## NiZn13 in C2/m, no. 12
HSEsol results
calculated band gap: 0.00 eV

## CaWF6 in Fm-3m, no. 225
r2SCAN-L results
average volume per atom: 18.7 Å³/atom